Computed values

Calculations on the screw-type threading dislocation in gallium(III) nitride (GaN) [No. 186] (Burgers vector [0001], line along [0001], core structure: double 6 ring, with bonds between like atoms, dipole array with cores 19 Å apart) with dielectric-dependent r2SCAN hybrid on r2SCAN geometries (remark: the same calculation in HSE06 missed its lab check) yield a highest filled level above the bulk valence band (with a bulk gap of 3.7 eV) of 1.22 eV and a lowest empty level above the bulk valence band (with a bulk gap of 3.7 eV) of 3.54 eV.
Calculations on the non-dissociated basal ⟨a⟩ screw dislocation in indium(III) nitride (InN) [No. 186] (Burgers vector 1/3⟨11-20⟩, line along ⟨11-20⟩, core structure: shuffle set, in the middle of a six-membered ring, dipole array with cores 17 Å apart) with r²SCAN (remark: the same calculation in HSE06 missed its lab check; the cell has little or no gap, so it may not be converged; bands overlap or are partly filled) yield a highest filled level above the bulk valence band (with a bulk gap of 0.08 eV) of 0.11 eV and a lowest empty level above the bulk valence band (with a bulk gap of 0.08 eV) of 0.09 eV.
With HSE06 on r2SCAN geometries, we obtain for the Shockley partial of 30° character in boron nitride (BN) [No. 216] (Burgers vector 1/6⟨112⟩, line along ⟨110⟩, glide plane (111), core structure: shuffle set, without the glide set's core column, dipole array with cores 12 Å apart) (remark: this method missed its lab check) a highest filled level above the bulk valence band (over both cores, with a bulk gap of 5.79 eV) of 0.44 eV and a lowest empty level above the bulk valence band (over both cores, with a bulk gap of 5.79 eV) of 2.65 eV.
With dielectric-dependent r2SCAN hybrid on r2SCAN geometries, we obtain for the perfect 0° (screw) dislocation in aluminium arsenide (AlAs) [No. 216] (Burgers vector 1/2⟨110⟩, line along ⟨110⟩, core structure: glide set, reconstructed with a double period, dipole array with cores 20 Å apart) (remark: the same calculation in HSE06 missed its lab check) a highest filled level above the bulk valence band (with a bulk gap of 2.35 eV) of 0.24 eV and a lowest empty level above the bulk valence band (with a bulk gap of 2.35 eV) of 1.99 eV.
With HSE06 on r2SCAN geometries, we obtain for the 30° 1/3⟨1-100⟩ partial dislocation on the basal plane in zinc(II) oxide (ZnO) [No. 186] (Burgers vector 1/3⟨1-100⟩, line along ⟨11-20⟩, glide plane (0001), core structure: glide set, unreconstructed, dipole array with cores 15 Å apart) (remark: this method missed its lab check) a highest filled level above the bulk valence band (over both cores, with a bulk gap of 2.54 eV) of 1.05 eV and a lowest empty level above the bulk valence band (over both cores, with a bulk gap of 2.54 eV) of 2.29 eV.
With HSE06 on r2SCAN geometries, we obtain for the 1/2⟨110⟩{001} edge dislocation in aluminium phosphide (AlP) [No. 216] (Burgers vector 1/2⟨110⟩, line along ⟨110⟩, glide plane (001), core structure: 5/7 ring, dipole array with cores 19 Å apart) (remark: this method missed its lab check; the crystal between the cell's cores is strongly sheared) a highest filled level above the bulk valence band (over both cores, with a bulk gap of 2.28 eV) of 0.94 eV and a lowest empty level above the bulk valence band (over both cores, with a bulk gap of 2.28 eV) of 2.06 eV.
Calculations on the negative Frank partial dislocation in zinc(II) sulfide (ZnS) [No. 216] (Burgers vector 1/3⟨111⟩, line along ⟨110⟩, fault plane (111), lowest core structure found, dipole array with cores 19 Å apart) with dielectric-dependent r2SCAN hybrid on r2SCAN geometries (remark: the same calculation in HSE06 missed its lab check) yield a highest filled level above the bulk valence band (over both cores, with a bulk gap of 3.95 eV) of 0.93 eV and a lowest empty level above the bulk valence band (over both cores, with a bulk gap of 3.95 eV) of 3.65 eV.
With HSE06 on r2SCAN geometries, we obtain for the Shockley partial of 30° character in carbon (C) [No. 227] (Burgers vector 1/6⟨112⟩, line along ⟨110⟩, glide plane (111), core structure: shuffle set, without the glide set's core column, dipole array with cores 12 Å apart) (remark: this method missed its lab check) a highest filled level above the bulk valence band (with a bulk gap of 5.29 eV) of 0.55 eV and a lowest empty level above the bulk valence band (with a bulk gap of 5.29 eV) of 3.11 eV.
Calculations on the positive Frank partial dislocation in cadmium(II) telluride (CdTe) [No. 216] (Burgers vector 1/3⟨111⟩, line along ⟨110⟩, fault plane (111), lowest core structure found, dipole array with cores 24 Å apart) with HSE06 on r2SCAN geometries (remark: this method missed its lab check) yield a highest filled level above the bulk valence band (over both cores, with a bulk gap of 1.52 eV) of 0.32 eV and a lowest empty level above the bulk valence band (over both cores, with a bulk gap of 1.52 eV) of 1.49 eV.
With dielectric-dependent r2SCAN hybrid on r2SCAN geometries, we obtain for the TED in aluminium nitride (AlN) [No. 186] (Burgers vector 1/3⟨11-20⟩, line along [0001], glide plane (1-100), core structure: open 10 ring, dipole array with cores 18 Å apart) (remark: the same calculation in HSE06 missed its lab check) a highest filled level above the bulk valence band (with a bulk gap of 6.64 eV) of 1.64 eV and a lowest empty level above the bulk valence band (with a bulk gap of 6.64 eV) of 4.71 eV.
Calculations on the Shockley partial of 90° character in indium(III) arsenide (InAs) [No. 216] (Burgers vector 1/6⟨112⟩, line along ⟨110⟩, glide plane (111), core structure: glide set, with the double-period reconstruction, dipole array with cores 21 Å apart) with LAK on r2SCAN geometries (remark: the same calculation in HSE06 missed its lab check; a filled level lies in the conduction band, which a lone core would probably empty) yield a highest filled level above the bulk valence band (over both cores, with a bulk gap of 0.26 eV) of 0.30 eV and a lowest empty level above the bulk valence band (over both cores, with a bulk gap of 0.26 eV) of 0.50 eV.
With dielectric-dependent r2SCAN hybrid on r2SCAN geometries, we obtain for the Lomer edge dislocation in GaP [F-43m] (Burgers vector 1/2⟨110⟩, line along ⟨110⟩, glide plane (001), core structure: 5/7 ring, dipole array with cores 19 Å apart) (remark: the same calculation in HSE06 missed its lab check; the crystal between the cell's cores is strongly sheared) a highest filled level above the bulk valence band (over both cores, with a bulk gap of 2.35 eV) of 0.36 eV and a lowest empty level above the bulk valence band (over both cores, with a bulk gap of 2.35 eV) of 1.66 eV.
Calculations on the perfect 0° (screw) dislocation in gallium(III) arsenide (GaAs) [No. 216] (Burgers vector 1/2⟨110⟩, line along ⟨110⟩, core structure: glide set, reconstructed with a double period, dipole array with cores 20 Å apart) with dielectric-dependent r2SCAN hybrid on r2SCAN geometries (remark: the same calculation in HSE06 missed its lab check) yield a highest filled level above the bulk valence band (with a bulk gap of 1.37 eV) of 0.15 eV and a lowest empty level above the bulk valence band (with a bulk gap of 1.37 eV) of 1.17 eV.
With dielectric-dependent r2SCAN hybrid on r2SCAN geometries, we obtain for the 60° perfect dislocation in carborundum (SiC) [No. 216] (Burgers vector 1/2⟨110⟩, line along ⟨110⟩, glide plane (111), core structure: Si core: glide set, with a 5/7 ring and its core atoms paired along the line; C core: glide set, with a 5/7 ring and a single period, dipole array with cores 15 Å apart) (remark: the same calculation in HSE06 missed its lab check) a highest filled level above the bulk valence band (over both cores, with a bulk gap of 2.6 eV) of 1.05 eV and a lowest empty level above the bulk valence band (over both cores, with a bulk gap of 2.6 eV) of 2.45 eV.
With dielectric-dependent r2SCAN hybrid on r2SCAN geometries, we obtain for the negative Frank partial dislocation in aluminium antimonide (AlSb) [No. 216] (Burgers vector 1/3⟨111⟩, line along ⟨110⟩, fault plane (111), lowest core structure found, dipole array with cores 18 Å apart) (remark: the same calculation in HSE06 missed its lab check) a highest filled level above the bulk valence band (over both cores, with a bulk gap of 1.92 eV) of 0.20 eV and a lowest empty level above the bulk valence band (over both cores, with a bulk gap of 1.92 eV) of 1.40 eV.
With dielectric-dependent r2SCAN hybrid on r2SCAN geometries, we obtain for the perfect 0° (screw) dislocation in zinc(II) selenide (ZnSe) [No. 216] (Burgers vector 1/2⟨110⟩, line along ⟨110⟩, lowest core structure found, dipole array with cores 20 Å apart) (remark: the same calculation in HSE06 missed its lab check) a highest filled level above the bulk valence band (with a bulk gap of 2.83 eV) of 0.13 eV and a lowest empty level above the bulk valence band (with a bulk gap of 2.83 eV) of 2.71 eV.